First-principles data

According to RPBE//rev-vdW-DF2, the reaction Cu(hfac)2* + H* → Cu(hfac)* + Hhfac* on Al/Cu-terminated η2-CuAl(001) (axes b < c < a) (Hhfac: hexafluoroacetylacetone (enol), hfac: hexafluoroacetylacetonate) has an activation energy relative to the separately adsorbed reactants of 1.49 eV. According to optB88-vdW//rev-vdW-DF2, PtF<sub>6</sub>(a) + Si(CH<sub>3</sub>)<sub>3</sub>(a) → PtF<sub>5</sub>(a) + SiF(CH<sub>3</sub>)<sub>3</sub>(a) on a Pt(111) surface (remark: the same calculation in rev-vdW-DF2 missed its lab check; the saddle is only one stage's, and another may be higher; a lower minimum lies just before the saddle; DFT didn't follow the whole path) has an activation energy relative to the separately adsorbed reactants of 0.52 eV. At the rev-vdW-DF2 level, the reaction Ir(C2H4)2(acac)* + H* → Ir(C2H4)2* + Hacac* on Ir(211) precovered with 5.5 H per nm² (1.82 nm² cell, Hacac: acetylacetone (enol), acac: acetylacetonate) (remark: this method missed its lab check on clean surfaces' barriers; the barrier may be too low, as DFT didn't follow the whole path; DFT didn't follow the whole path) shows an activation energy relative to the separately adsorbed reactants of 0.80 eV. According to RPBE//rev-vdW-DF2, the reaction of adsorbed CH<sub>3</sub>OH with adsorbed F to give adsorbed CH<sub>3</sub>O and adsorbed HF on Rh(111) pre-covered with 9.9 F atoms per nm² (periodic surface cell of 1.01 square nanometres) has an activation energy relative to the separately adsorbed reactants of 0.79 eV.